| Compound | Space group | Theory | Result |
|---|---|---|---|
| C14H20O3S | C2 | r2SCAN+rVV10 | electron mass 6° off the ab-plane normal 3.1 m₀; electron mass 6° off the a-axis 15 m₀ |
| BiGaWO6 | P-31c | r²SCAN | in-plane electron effective mass m*_ab 0.68 m₀; electron effective mass along c 0.70 m₀ |
| C10H17N3O4 | P21 | r2SCAN+rVV10 | electron m* (∥ b) 6.1 m₀; effective electron mass at 16° to the c direction 12 m₀; conduction-band effective mass 16° off the bc-plane normal 15 m₀ |
| YLaRb2Se4 | P2/m | r2SCAN+rVV10 | electron m* (∥ b) 0.57 m₀; electron mass 3° off the a-axis 0.58 m₀; electron mass 3° off the ab-plane normal 0.77 m₀ |
| C12H7N3OS | Cc | r2SCAN+rVV10 | electron effective mass along c 1.6 m₀; electron m* (∥ b) 16 m₀ |
| ScRb3Si2O7 | P63/mmc | r²SCAN | in-plane electron effective mass m*_ab 0.72 m₀; electron effective mass along c 0.57 m₀ |
| PSe | C2/m | r2SCAN+rVV10 | electron m* (∥ b) 0.13 m₀; electron mass 13° off the a-axis 0.45 m₀; electron mass 13° off the ab-plane normal 2.0 m₀ |
| CdTl2K2F6 | C2/m | r²SCAN | electron m* (∥ b) 0.64 m₀; electron mass 2° off the a-axis 0.65 m₀; electron mass 2° off the ab-plane normal 0.80 m₀ |
| Re2NiBa4O12 | R-3m | r2SCAN+U | in-plane electron effective mass m*_ab 1.8 m₀; electron effective mass along c 9.8 m₀ |
| α-SrBr2 | - | r2SCAN+rVV10 | in-plane electron effective mass m*_ab 0.55 m₀; electron effective mass along c 0.54 m₀ |
| AsS | Pbcn | r2SCAN+rVV10 | electron m* (∥ b) 0.15 m₀; electron effective mass along c 1.3 m₀; m_e*[100] 1.3 m₀ |
| Np2ScTl3Te6 | C2/m | r2SCAN+rVV10 | electron mass 2° off the a-axis 0.71 m₀; electron m* (∥ b) 1.1 m₀; electron mass 2° off the ab-plane normal 3.2 m₀ |
| Ba2As | Cmc21 | r2SCAN+rVV10 | m_e*[100] 0.33 m₀; electron effective mass along c 0.87 m₀; electron m* (∥ b) 3.7 m₀ |
| Ti18Mn3BaO38 | P-1 | r2SCAN+U | conduction-band effective mass 15° off the bc-plane normal 10 m₀; electron effective mass at 15° from the b axis 15 m₀; electron mass 13° off the ab-plane normal 24 m₀ |
| GaCa3N3 | P63/m | r²SCAN | in-plane electron effective mass m*_ab 0.24 m₀; electron effective mass along c 0.40 m₀ |
| KCs4H3F2 | Immm | r2SCAN+rVV10 | m_e*[100] 0.46 m₀; electron m* (∥ b) 0.96 m₀; electron effective mass along c 1.9 m₀ |
| Ti2MnAg2S6 | P-31m | r²SCAN | in-plane electron effective mass m*_ab 1.5 m₀; electron effective mass along c 0.97 m₀ |
| La2AgScSe5 | Cmc21 | r2SCAN+rVV10 | m_e*[100] 0.58 m₀; electron effective mass along c 0.79 m₀; electron m* (∥ b) 2.8 m₀ |
| CrSc3Na3O8 | R-3m | r2SCAN+U | in-plane electron effective mass m*_ab 13 m₀; electron effective mass along c 34 m₀ |
| Pb4Hf2Sb2O13 | Imm2 | r²SCAN | electron m* (∥ b) 0.33 m₀; electron effective mass along c 0.37 m₀; m_e*[100] 0.41 m₀ |
| TiCs3Br6 | C2/c | r2SCAN+U+rVV10 | conduction-band effective mass at 14° from [10−1] 36 m₀ |
| NbPdCa2O6 | P21/m | r²SCAN | electron effective mass along [101] 0.84 m₀; electron m* (∥ b) 1.2 m₀; conduction-band effective mass at 3° from [10−1] 22 m₀ |
| ZnBaP2O7 | P-1 | r²SCAN | electron mass 2° off the a-axis 0.44 m₀; electron effective mass at 8° from the b axis 0.58 m₀; electron mass 7° off the ab-plane normal 0.69 m₀ |
| Ba2Zn2P2O | C2/m | r²SCAN | electron m* (∥ b) 0.16 m₀; effective electron mass at 12° to the c direction 0.59 m₀; conduction-band effective mass 12° off the bc-plane normal 0.89 m₀ |
| BaAg2K2Cl6 | C2/m | r2SCAN+rVV10 | effective electron mass along a* 0.43 m₀; electron m* (∥ b) 0.54 m₀; electron effective mass along c 0.61 m₀ |
| ordered Na0.5Li0.5TlI2 | P2/m | r2SCAN+rVV10 | conduction-band effective mass at 7° from [101] 0.27 m₀; electron m* (∥ b) 0.59 m₀; conduction-band effective mass at 11° from [10−1] 0.64 m₀ |
| YbKO2 | P63/mmc | r²SCAN | in-plane electron effective mass m*_ab 11 m₀; electron effective mass along c 47 m₀ |
| BiNaCs | P-1 | r2SCAN+rVV10 | conduction-band effective mass at 15° from [110] 0.18 m₀; conduction-band effective mass at 6° from [1−11] 0.23 m₀; conduction-band effective mass at 9° from [1−1−1] 0.31 m₀ |
| AgGeTe3 | Cc | r2SCAN+rVV10 | conduction-band effective mass at 17° from [101] 0.39 m₀; conduction-band effective mass at 17° from [10−1] 0.80 m₀; electron m* (∥ b) 0.92 m₀ |
| CsNiAsO4 | R-3 | r2SCAN+U | in-plane electron effective mass m*_ab 0.41 m₀; electron effective mass along c 0.52 m₀ |
| OsTb4Cl4 | C2/c | r2SCAN+rVV10 | electron mass 4° off the ab-plane normal 1.2 m₀; electron mass 4° off the a-axis 4.6 m₀; electron m* (∥ b) 8.9 m₀ |
| TbSmO2Te | I4mm | r²SCAN | in-plane electron effective mass m*_ab 1.6 m₀ |